Task: estimate the r2SCAN result for VPd4Cu in Pmmm.
Answer: Neel temperature 312 K and maximum magnon velocity 110 km s⁻¹

Task: estimate the HSE06 result for a random alloy of CdSnAs1.25P0.75 in I-42d.
Answer: calculated electronic band gap 0.60 eV

Q: What does r²SCAN with HSE06 band edges give for germanium on the aluminum site (Ge(Al)) in BaAl2Ge2O8 feldspar (at (0.08, 0.13, 0.53), Wyckoff 8f)?
A: The (−/+) defect level above the top of the valence band is 4.72 eV and the (−/+) defect level below the bottom of the conduction band is 1.21 eV.

Task: estimate the r2SCAN result for Zr3IrPtAuZn3 in P-6.
Answer: Ir quadrupolar coupling constant CQ (absolute value) 779 MHz, highest nuclear quadrupole resonance frequency of iridium 390 MHz, zz component of the Pt electric-field-gradient tensor in its principal axis system 35.1 ×10²¹ V/m², EFG asymmetry parameter η at the Pt site 0.00, zz component of the Au electric-field-gradient tensor in its principal axis system 20.9 ×10²¹ V/m² and EFG asymmetry parameter η at the Au site 0.00

Q: What does r²SCAN+rVV10 give for the 197Au Mössbauer effect in KAuS in Cmcm?
A: The quadrupolar splitting for Au is -5.74 mm/s, the zz component of the Au electric-field-gradient tensor in its principal axis system is -54.1 ×10²¹ V/m² and the EFG asymmetry parameter η at the Au site is 0.06.

Task: estimate the r²SCAN+rVV10 result for NpO2F2 (neptunyl fluoride) in R-3m.
Answer: net spin moment 0.20 μB per atom

Task: estimate the r2SCAN result for Na6PdAu2 in R-3m.
Answer: Au quadrupolar coupling constant CQ (absolute value) 283 MHz and highest nuclear quadrupole resonance frequency of gold 142 MHz

Q: What does r2SCAN give for the 193Ir Mössbauer effect in CaIr2Al5 in Immm?
A: The quadrupolar splitting for Ir is 2.63 mm/s, the zz component of the Ir electric-field-gradient tensor in its principal axis system is 16.8 ×10²¹ V/m² and the EFG asymmetry parameter η at the Ir site is 0.29.